Al₄NAs₃ (Amm2), +3% biaxial strain parallel to (010), zero out-of-plane strain
functional: GGA-PBEsol
energy relative to the unstrained cell: 18.31 meV/atom
mean in-plane stress, positive in tension: 4.839 GPa

BeZn₃Te₄ (P4̄3m), +3% (001) biaxial strain
functional: BLYP+D3(BJ)-ATM
energy relative to the unstrained cell: 9.792 meV/atom
mean in-plane stress, positive in tension: 1.907 GPa

purple plague (gold dialuminide), -1% (111) biaxial strain
functional: PET-OMat-S (machine-learned potential)
energy relative to the unstrained cell: 0.432 meV/atom
mean in-plane stress, positive in tension: -0.589 GPa

Sr₂ZrTiO₆ (C2/m), -1.6% (001) biaxial strain
functional: GGA-PBEsol
energy relative to the unstrained cell: 6.184 meV/atom
mean in-plane stress, positive in tension: -4.931 GPa

AgAlSe₂ (silver aluminium diselenide) (P3m1), +1.5% [11̄00] uniaxial strain
functional: PBEsol+D3(BJ)
energy relative to the unstrained cell: 1.169 meV/atom
uniaxial stress, positive in tension: 1.258 GPa

Ti₂WIn (P4/mmm), +1% [110] uniaxial strain
functional: PET-OMat-S (machine-learned potential)
energy relative to the unstrained cell: 1.081 meV/atom
uniaxial stress, positive in tension: 1.940 GPa

CdI2-type silicon(IV) sulfide, -0.5% [112̄0] uniaxial strain
functional: optB88-vdW
energy relative to the unstrained cell: 0.297 meV/atom
uniaxial stress, positive in tension: -0.934 GPa

MgCd₃O₄ (P4̄3m), -1.5% [110] uniaxial strain
functional: GGA-PBEsol
energy relative to the unstrained cell: 0.668 meV/atom
uniaxial stress, positive in tension: -0.960 GPa

TiAg (Pmma), +2.4% biaxial strain parallel to (010), zero out-of-plane strain
functional: PET-OMat-S (machine-learned potential)
energy relative to the unstrained cell: 13.18 meV/atom
mean in-plane stress, positive in tension: 4.567 GPa

LiScPtSi (F4̄3m), -1% (001) biaxial strain
functional: r²SCAN
energy relative to the unstrained cell: 1.814 meV/atom
mean in-plane stress, positive in tension: -1.849 GPa

In₃Al₂Sb₂As₃ (R3m), -2% [11̄00] uniaxial strain
functional: r2SCAN+D3(BJ)-ATM
energy relative to the unstrained cell: 2.738 meV/atom
uniaxial stress, positive in tension: -1.538 GPa

Ga₃AlN₃As (Pm), -2.4% (001) biaxial strain
functional: SevenNet-0 (machine-learned potential)
remark: doubtful: it relaxed to a cell whose proportions differ from the given one's by over 8%
energy relative to the unstrained cell: -0.548 meV/atom
mean in-plane stress, positive in tension: -0.254 GPa